Simulation summary

Calculations on Y$_3$Sc$_3$AsSe$_5$ (space group Cm, #8) with PET-MAD-S 1.6 (machine-learned potential) yield a B$_0$ of 76 GPa. Calculations on LaTaP2 (space group R-3m) with PET-MAD-S 1.6 (machine-learned potential) yield a B$_0$ of 116 GPa. With MACE-MPA-0 (machine-learned potential), we obtain for Fe$_3$Co$_4$Ni$_3$ (space group P3m1, #156) a B$_0$ of 163 GPa. With MACE-MPA-0 (machine-learned potential), we obtain for CoIn$_4$Ni$_8$ (space group C2/m, #12) a B$_0$ of 136 GPa.